Within r2SCAN+rVV10, a free-standing (110) slab of monoclinic (P21/c) HfO2 with 8 cation layers (3 HCl(ads) per side per cell, cell area 38 Å²) (remark: not checked against measurements) is found to have a surface stress component parallel to the 5.25 Å lattice vector (positive = tensile) of -1.71 N/m, a tension-positive surface stress at right angles to the cell's 5.25 Å side of -1.93 N/m and a magnitude of the surface stress fxy (x along the 5.25 Å cell edge) of 0.79 N/m.